formula & case & method & remark & result \\
\hline
reduced-density amorphous InGaZnO₄ (ρ = 5.53 g cm⁻³) & Ga atom (neighbours O at 1.84, 1.86, 1.90 and 1.92 Å; nearest metal In at 3.04 Å; 5.0 Å from the defect) at an O vacancy (charge +1; the missing O was bonded to 1 In, 1 Ga and 1 Zn; nearest metals In at 2.3 Å, Zn at 2.3 Å, Ga at 2.6 Å, Zn at 3.2 Å and Zn at 3.4 Å) & DFT-r2SCAN & a learned potential made the glass; it may ionize in a larger cell & net s spin on the atom (in its PAW sphere) 0.004 electrons; net p spin on the atom (in its PAW sphere) 0.002 electrons; net d spin on the atom (in its PAW sphere) 0.000 electrons \\
parallel bilayer of ZrSe2 on GaSe midway between AbbA BcA and AbbA CaB stacking & stacking notation starts at the bottom, capitals mark anions, common in-plane lattice imposed on the layers & optB86b-vdW & not checked against measurements; sensitive to the choice of valence shells & energy relative to AbbA BcA stacking 21.75 meV per unit cell; interlayer spacing between the facing atomic planes 3.226 Å \\
H_i in a-Ga-Zn-O (Ga:Zn = 5:1) & sample #4, 174 atoms & r²SCAN + transition-state theory & a learned potential made the glass; the activation energy is too high, to judge by measurements & log10 of the defect's diffusivity in cm²/s (charge +1, at 100 °C) -21.5; log10 of the defect's diffusivity in cm²/s (charge +1, at 200 °C) -17.1; log10 of the defect's diffusivity in cm²/s (charge +1, at 300 °C) -14.2; log10 of the defect's diffusivity in cm²/s (charge +1, at 400 °C) -12.2 \\
(112̄6) twin boundary in TaN of WC structure type & - & RPBE & not checked against measurements & grain boundary energy 2.309 J/m² \\
amorphous SiO2 with 4.1 OH per nm² & reaction [C2H3O2]* + Mo(NMe2)4 → NMe2* + [C2H3O2]Mo(NMe2)3 (Mo(NMe2)4 = tetrakis(dimethylamido)molybdenum) at a full inhibitor layer of acetic acid (bound by AcOH + OH* → C2H3O2* + H2O; 3.4 per nm²), 1.45 nm² cell & optB88-vdW//r²SCAN+rVV10 & not checked against measurements; an unconfirmed saddle; one patch of a glass that a learned potential made; the slab has a lower form & transition-state energy (relative to the separated reactants) -0.41 eV; activation barrier (from the adsorbed state) 0.59 eV \\
the reaction SiBr2* → SiBr* + Br* on Si-terminated Mo3Si(110) & - & r²SCAN+rVV10//rev-vdW-DF2 & the same calculation in rev-vdW-DF2 missed its lab check & activation barrier from the adsorbed reactant 0.33 eV; energy of the transition state relative to the gas-phase reactant -2.47 eV \\
second intermediate in the aqueous cleavage of the Si-O bond of SiF3-OGe(OH)3 (a cluster model of SiGe's oxide) by water (helped by H3PO4) & 3 further explicit waters, etchant at 1 mol/L, associative path; at this point: adduct & B3LYP-D4/C-PCM & - & Si-O distance (bond to the leaving group) 1.719 Å \\
clean Cu(111) surface & one impact of a neutral 35 eV Ar atom, normally incident, aimed 0.71 Å from one top-layer Cu atom and 1.90 Å from another, substrate temperature 0 K, depths relative to the highest substrate atom, negative above it & r²SCAN molecular dynamics & one trajectory, not a mean & kinetic energy of the slab (at 29.8 fs) 17.03 eV; kinetic energy of the slab (at 43 fs) 17.06 eV; kinetic energy of the slab (at 69 fs) 14.52 eV; kinetic energy of the slab (at 81.4 fs) 14.93 eV; kinetic energy of the slab (at 93.6 fs) 12.02 eV; kinetic energy of the slab (at 118 fs) 9.03 eV \\